Simulation summary

formula  symmetry  theory  worst-axis resistivity scaling figure of merit ρ0 × λ [×10⁻¹⁶ Ω m²]
VNi6Cu2  P-62m  r2SCAN  32.1
Zr2Ta4Sn3C3  C2/c  r2SCAN  46.0